1. trigonal Ba₂CoZnO₂S₂ (P3m1, no. 156): CHGNet 0.3.0 (machine-learned potential) bulk elastic modulus 49 GPa
2. GdScP2 (R-3m): MACE-MPA-0 (machine-learned potential) bulk elastic modulus 87 GPa
3. cubic MgMnRh₂ (Fm3̄m, no. 225): PBEsol (remark: not the ground state) bulk elastic modulus 159 GPa
4. tetragonal ScPt₆Cd (P4/mmm, no. 123): r2SCAN bulk elastic modulus 214 GPa
5. Pd6Se (R-3m): PET-OMat-S (machine-learned potential) bulk elastic modulus 149 GPa
6. trigonal RuCoCu₂Al₆ (P3m1, no. 156): PET-OMat-S (machine-learned potential) bulk elastic modulus 122 GPa
7. cubic RuRhP (F4̄3m, no. 216): r2SCAN bulk elastic modulus 253 GPa
8. HfTi2N2 (Immm): HSE06 bulk elastic modulus 217 GPa
9. cubic Pt₃ZrO (Pm3̄m, no. 221): MACE-MPA-0 (machine-learned potential) bulk elastic modulus 233 GPa
10. Sc6In2CN (P4/mmm): SevenNet-0 (machine-learned potential) bulk elastic modulus 98 GPa
11. post-perovskite CaPtO₃: PBEsol bulk elastic modulus 166 GPa
12. Au2AgPd2Zn2 (C2/m): PBEsol bulk elastic modulus 154 GPa